At the DFT (r2SCAN) level, tetragonal Ca2Pd4Ga3Al (P-4m2, no. 115) shows a PDOS(EF) of calcium 3d orbitals per eV per atom of Ca of 0.43, a PDOS(EF) of palladium 4d orbitals per eV per atom of Pd of 0.24, a PDOS(EF) of gallium 4s orbitals per eV per atom of Ga of 0.069, a PDOS(EF) of gallium 4p orbitals per eV per atom of Ga of 0.60 and a PDOS(EF) of aluminum 3p orbitals per eV per atom of Al of 0.62.
According to DFT (r2SCAN), monoclinic Sc3TeSe (P21/m, no. 11) has a PDOS(EF) of scandium 3d orbitals per eV per atom of Sc of 0.87, a PDOS(EF) of tellurium 5s orbitals per eV per atom of Te of 0.007, a PDOS(EF) of tellurium 5p orbitals per eV per atom of Te of 0.043 and a PDOS(EF) of selenium 4p orbitals per eV per atom of Se of 0.032.
According to DFT (r2SCAN), Sc11Ni4Al9 (Cmmm) has a PDOS(EF) of scandium 3d orbitals per eV per atom of Sc of 0.62, a PDOS(EF) of nickel 3d orbitals per eV per atom of Ni of 0.23 and a PDOS(EF) of aluminum 3p orbitals per eV per atom of Al of 0.23.
According to DFT (r2SCAN), rhombohedral Ag3MnCr8S16 (R3m, no. 160) has a PDOS(EF) of silver 4d orbitals per eV per atom of Ag of 0.26, a PDOS(EF) of manganese 3d orbitals per eV per atom of Mn of 0.23, a PDOS(EF) of chromium 3d orbitals per eV per atom of Cr of 0.30 and a PDOS(EF) of sulfur 3p orbitals per eV per atom of S of 0.36.
At the DFT (r2SCAN) level, ScAu6Zn6 (Immm) shows a PDOS(EF) of scandium 3d orbitals per eV per atom of Sc of 1.07, a PDOS(EF) of gold 5d orbitals per eV per atom of Au of 0.067 and a PDOS(EF) of zinc 3d orbitals per eV per atom of Zn of 0.007.
At the DFT (r2SCAN) level, hexagonal Mg3PdIn3 (P63/mmc, no. 194) shows a PDOS(EF) of palladium 4d orbitals per eV per atom of Pd of 0.12, a PDOS(EF) of indium 5s orbitals per eV per atom of In of 0.10 and a PDOS(EF) of indium 5p orbitals per eV per atom of In of 0.39.
At the r2SCAN+rVV10 level, K2PaNpS4 (P2/m) shows a PDOS(EF) of protactinium 6d orbitals per eV per atom of Pa of 0.26, a PDOS(EF) of protactinium 5f orbitals per eV per atom of Pa of 0.88, a PDOS(EF) of neptunium 6d orbitals per eV per atom of Np of 0.24, a PDOS(EF) of neptunium 5f orbitals per eV per atom of Np of 0.16 and a PDOS(EF) of sulfur 3p orbitals per eV per atom of S of 0.022.
According to DFT (r2SCAN), cubic NiRuZnSn (F-43m, no. 216) has a PDOS(EF) of nickel 3d orbitals per eV per atom of Ni of 0.59, a PDOS(EF) of ruthenium 4d orbitals per eV per atom of Ru of 0.75, a PDOS(EF) of zinc 3d orbitals per eV per atom of Zn of 0.009, a PDOS(EF) of tin 5s orbitals per eV per atom of Sn of 0.021 and a PDOS(EF) of tin 5p orbitals per eV per atom of Sn of 0.27.
At the DFT (r2SCAN) level, tetragonal La2ZrPt3Si4 (P-4m2, no. 115) shows a PDOS(EF) of lanthanum 5d orbitals per eV per atom of La of 0.41, a PDOS(EF) of lanthanum 4f orbitals per eV per atom of La of 0.068, a PDOS(EF) of zirconium 4d orbitals per eV per atom of Zr of 0.76, a PDOS(EF) of platinum 5d orbitals per eV per atom of Pt of 0.21 and a PDOS(EF) of silicon 3p orbitals per eV per atom of Si of 0.26.
According to r2SCAN+rVV10, orthorhombic La4Se3S (Cmmm, no. 65) has a PDOS(EF) of lanthanum 5d orbitals per eV per atom of La of 0.77, a PDOS(EF) of lanthanum 4f orbitals per eV per atom of La of 0.19, a PDOS(EF) of selenium 4p orbitals per eV per atom of Se of 0.061 and a PDOS(EF) of sulfur 3p orbitals per eV per atom of S of 0.051.
At the DFT (r2SCAN) level, orthorhombic CaAg3Ge2 (Immm, no. 71) shows a PDOS(EF) of calcium 3d orbitals per eV per atom of Ca of 0.35, a PDOS(EF) of silver 4d orbitals per eV per atom of Ag of 0.088, a PDOS(EF) of germanium 4s orbitals per eV per atom of Ge of 0.035 and a PDOS(EF) of germanium 4p orbitals per eV per atom of Ge of 0.66.
At the DFT (r2SCAN) level, Heusler Ru2MnSi shows a PDOS(EF) of ruthenium 4d orbitals per eV per atom of Ru of 0.62, a PDOS(EF) of manganese 3d orbitals per eV per atom of Mn of 0.53 and a PDOS(EF) of silicon 3p orbitals per eV per atom of Si of 0.074.